1. TiV2C3 (C2/m, monoclinic): linear response in r2SCAN λ_ep 0.70
2. Sr3LaBi3 (P213, cubic), temperature: 600, carriers: electrons, doping: 19: DFT (r2SCAN) AMSET n-type PF_best/PF_worst at 600 K and the optimal doping for the best axis 1.0, peak dimensionless figure of merit for electron carriers at 600 K with an assumed phonon thermal conductivity κ_ph 0.46, deformation potential constant E_1 for electrons 2.0 eV, optical dielectric constant (AMSET input) 12.4
3. Sc2O2Te (I4/mmm, tetragonal): DFT (r2SCAN) magnetic moment 0.00 μB/atom
4. Nb3VNi2 (Fmm2, orthorhombic): DFT (r2SCAN) mean linear thermal expansion coefficient at 300 K within the full quasi-harmonic approximation (r2SCAN) 8.1 ppm/K, degree of cancellation of the positive thermal expansivity contribution by negative-γ phonon modes at T = 300 K (r2SCAN meta-GGA) 0.00 %, CTE-mismatch stress per kelvin on a Si substrate (r2SCAN CTE) 1.44 MPa/K
5. FeTe (Cmme, orthorhombic): DFT (r2SCAN) bulk elastic modulus 16 GPa
6. RhBO3 (P6322), (0001) surface: DFT (r2SCAN) γ_surf 1.67 J/m²
7. Cs14Rb4O7 (P-3, trigonal): r2SCAN+rVV10 theoretical energy band gap 0.00 eV
8. α-BeSO4: r2SCAN+rVV10 mass density 2.58 g/cm^3, ΔE vs. competing phases -174 meV atom⁻¹, atomization energy per atom 5.08 eV/atom; vs experimental value: density 2.443 g/cm³ (tetragonal, 298 K)
9. Ba3Tm2Lu2O9 (R3), temperature: 300: Boltzmann equation in the hybrid HSE06 average κ_L at 300 K (HSE06, BTE) 1.45 W m⁻¹ K⁻¹, lattice contribution to the thermal conductivity at 300 K, minimized over direction (Boltzmann equation, HSE06 hybrid functional) 1.30 W m⁻¹ K⁻¹, ratio of κ_L along the most conductive direction to that along the least conductive at 300 K (Boltzmann transport, HSE06) 1.34, mean fractional phonon linewidth ⟨Γ/ω⟩ at T = 300 K from HSE06 6.8 %, HSE06 coherence fraction κ_C/(κ_P + κ_C) at 300 K 35 %
10. Zn2AlTaN4 (I-4, tetragonal), temperature: 300: Boltzmann equation in r2SCAN orientationally averaged κ_lat at 300 K from r2SCAN 46.7 W m⁻¹ K⁻¹, 300 K lattice thermal conductivity (LTC) in the lowest-κ direction from r2SCAN Boltzmann transport calculations 46.18 W m⁻¹ K⁻¹, ratio of κ_L in the most conductive direction to that in the least conductive at 300 K (Boltzmann transport, r²SCAN) 1.04, ⟨Γ/ω⟩ (phonon BTE, r2SCAN, 300 K) 0.94 %, coherence fraction κ_C/(κ_P + κ_C) at 300 K from r2SCAN BTE calculations 0.25 %
11. Sr3Bi4O9 (Cc, monoclinic), temperature: 300: DFT (r2SCAN) maximum directional lattice thermal conductivity at 300 K from the Boltzmann transport equation with r2SCAN 1.06 W m⁻¹ K⁻¹, directionally averaged lattice thermal conductivity κ_l at 300 K for a monoisotopic composition (Peierls–Boltzmann equation, r2SCAN) 0.95 W m⁻¹ K⁻¹, four-phonon (4ph) share of scattering among the phonons responsible for heat transport at 300 K from the Peierls–Boltzmann equation in r2SCAN 20.8 %, phonon MFP at 50% of cumulative κ_L at 300 K from the Boltzmann transport equation with r2SCAN 5.3 nm, a-axis lattice thermal conductivity at 300 K (r2SCAN, phonon BTE) 1.06 W m⁻¹ K⁻¹, lattice contribution to the thermal conductivity along b at 300 K (Boltzmann transport, r2SCAN meta-GGA) 0.93 W m⁻¹ K⁻¹
12. Zr4N3H (Pm-3m, cubic): DFT (r2SCAN) mass density 7.03 g/cm^3, ΔE vs. competing phases 96 meV atom⁻¹, atomization energy per atom 6.46 eV/atom, electronic DOS g(E_F) 0.41 per eV per atom
13. Ge3Si (P-4m2, tetragonal), carriers: holes, level: full, length: 16, thickness: 5, oxide: 1, gates: 2, supply: 0.7, off: -8: PBEsol, with HSE06's band energies (remark: with a gap too narrow to bar tunnelling) subthreshold swing (SS) of the p-channel transistor 69 mV per decade, DIBL of the pFET 51 mV/V
14. Mn5Fe3Si16 (Cm, monoclinic): DFT (r2SCAN) volume 12.7 Å³/atom
15. GeSbTe(0001) surface (P-3m1, trigonal): r2SCAN+rVV10 γ_surf 0.16 J/m²
16. GeSi7C8 (C2): PBEsol, with HSE06's band energies percentage of n-type resistivity due to acoustic-phonon scattering, rounded to the nearest 5% 25 %, electron momentum relaxation time 340 fs, electron mobility along the highest-mobility axis (full matrix elements) 2300 cm² V⁻¹ s⁻¹, magnitude of the Seebeck coefficient at an electron concentration of 10¹⁸ cm⁻³ in that model 390 μV K⁻¹, n-type density-of-states effective mass from HSE06 bands 0.57 m₀, hole momentum relaxation time 92 fs
17. Ba2HgMoO6 (I4/m, tetragonal): r2SCANh, of the electrons alone, at long wavelengths birefringence Δn 0.009, RI 2.266
18. Tl2PtSe2 (Pbam, orthorhombic): r2SCAN+rVV10 magnetic moment 0.00 μB/atom
19. Y4Rh3PtSbTe3 (R3m): r2SCAN+rVV10 magnetic moment 0.00 μB/atom
20. Rb2GeSbOS3I (P21, monoclinic): r2SCAN+rVV10 theoretical direct band gap 2.94 eV
21. InMoO3 (R-3, rhombohedral): hybrid DFT (HSE06) volume 12.2 Å³/atom
22. Y2Mo3O12 (P-1, triclinic): DFT (r2SCAN) mass density 4.76 g/cm^3, ΔE vs. competing phases 8 meV atom⁻¹, atomization energy per atom 6.21 eV/atom; vs experimental value: Y2Mo3O12 (tetragonal, P-421m): density 4.79 g/cm³
23. Ti7N8 (Fm-3m, cubic): DFT (r2SCAN) shear modulus 200 GPa, modulus of elasticity 480 GPa
24. NOF3 (P21/c), (110) surface: r2SCAN+rVV10 γ_surf 0.09 J/m²
25. Rb2SnTe4(2 1 0) surface (Pnma, orthorhombic): r2SCAN+rVV10 (remark: may be polar) γ_surf 0.34 J/m²
26. HgNbHS2 (P-6m2, hexagonal), carriers: electrons, per-atom: 0.05: DFT (r2SCAN) superconducting critical temperature T_c with 0.05 added electrons per atom in r2SCAN 8.8 K, superconducting critical temperature T_c at an electron doping of 0.05 per atom (anisotropic theory, r2SCAN) 12.9 K, electron-phonon coupling strength calculated with r2SCAN for 0.05 added electrons per atom 0.76, Allen-Dynes logarithmic average frequency ω_ln for n-type doping of 0.05 carriers per atom, calculated with r2SCAN 19.2 meV
27. SrSb2Te10 (C2221, orthorhombic): an independent-particle absorption spectrum (r2SCAN, shifted to HSE06's gap) (remark: by direct transitions alone, 0.06 eV above the indirect gap) photon energy at which the absorption coefficient reaches 1 μm⁻¹ 1.00 eV
28. TlDySe2 (R-3m, rhombohedral): HSE06 with spin-orbit coupling where it matters, averaged at 300 K (remark: without spin-orbit coupling) average hole effective mass (HSE06) 0.26 m₀
29. La2Pd5Au12 (R-3m, rhombohedral): DFT (r2SCAN) heat of formation -0.43 eV/atom
30. WRu3 (P63/mmc): DFT (r2SCAN) magnetic moment 0.00 μB/atom
31. W3MoSe8 (P-6m2, hexagonal): r2SCAN+rVV10 heat of formation -0.64 eV/atom
32. CoTe (P63/mmc): DFT (r2SCAN) max. atomic moment 1.53 Bohr magnetons, magnetisation μ_0M 0.00 T, magnitude of the spin polarisation P at the Fermi energy 0.00 %, energy by which FM order is favored over the best competing order -10 meV per magnetic atom